Simulation summary

| Formula | Symmetry | Method | Remark | Calculated VBM–CBM gap [eV] |
|---|---|---|---|---|
| Ge₂S₃Se | Pm | rev-vdW-DF2 | doubtful: the gap is so narrow that the bands may be crossed or inverted | 0.05 |